1. platinum diselenide in P-3m1, no. 164, in the PtS₂ lattice: PBE density of states within about 0.2 eV of the Fermi level 0.274 states/eV per atom
2. C15 Zn₂Zr, -2% strain applied along the [001] axis: PBE density of states within about 0.2 eV of the Fermi level 1.214 states/eV per atom